Simulation summary

[RPBE//r2SCAN+rVV10] hydroxylated β-Ga2O3(010) surface (5.8 terminal OH nm⁻², 5.8 bridging OH nm⁻²), reaction O-InMe(dmp)* + H2O → O-In(OH)(dmp)* + CH4 (co-reactant's ligand exchange; following O-H* + InMe2(dmp) → O-InMe(dmp)* + CH4; the grafted In is bonded to two OH of the surface; dmp = 3-dimethylaminopropyl), surface supercell of 1.37 nm² (remark: r2SCAN+rVV10 missed its lab check on barriers; a higher saddle may lie on the way; the barrier may be largely the molecule's release from another site): activation barrier relative to the adsorbed state = 1.49 eV, E_TS relative to separated reactants = 1.39 eV, E_a,rev (from adsorbed products) = 1.82 eV
[r2SCAN+rVV10] stepped (0001) surface of 4H-SiC (bilayer step height), all other surface sites capped by H, reaction CH3Cl(g) → CH3* + Cl* (dissociative adsorption) at two neighbouring atoms of a step's edge (bare C and bare C), surface supercell of 2.62 nm² (remark: this method missed its lab check on barriers; a higher saddle may lie on the way; a spin crossing wasn't calculated): activation barrier relative to the adsorbed state = 1.32 eV, E_TS relative to separated reactants = 1.06 eV, reverse barrier = 3.69 eV, energetic span of the reaction path (largest rise from any state to a later one) = 1.32 eV
[rev-vdW-DF2//r2SCAN+rVV10] GaN(0001), with three Cl for every four top Ga atoms, ligand transfer Cl* + H(Me2amd) → Me2amd* + HCl (Me2amd = N,N'-dimethylacetamidinate), which hands Me2amd to a top Ga atom (originally bonded to 3 N and 2 Cl), 1.05 nm² cell (remark: r2SCAN+rVV10 missed its lab check on barriers; a higher saddle may lie on the way; a lower path may exist; the polar slab has an unscreened field; the saddle may be that of another motion): activation barrier relative to the adsorbed state = 1.70 eV, transition state energy with respect to the separated reactants = 1.28 eV, E_a,reverse relative to an intermediate = 0.77 eV
[HSE06-D3(BJ)//r2SCAN+rVV10] β-Si3N4(0001) functionalized with 6.0 NH2 and 6.0 NH per square nanometer, reaction Ga-N-H* + AlCl3 → Ga-N-AlCl2* + HCl (next cycle's ligand exchange; following N-H* + GaMe3 → N-GaMe2* + CH4 and then N-GaMe2* + NH3 → N-GaMe(NH2)* + CH4 and then N-GaMe(NH2)* + NH3 → N-Ga(NH2)2* + CH4; the grafted Ga is bonded to one N and one NH2 of the surface), simulation cell of area 1.50 nm² (remark: r2SCAN+rVV10 missed its lab check on barriers; a higher saddle may lie on the way; other bonds change too): energy barrier relative to the adsorbed reactants = 0.68 eV, TS energy relative to isolated reactants = -2.29 eV, activation barrier for the reverse reaction, starting from the adsorbed products = 0.41 eV, effective barrier with desorption included (largest climb from any state to a later one along the reaction path) = 2.17 eV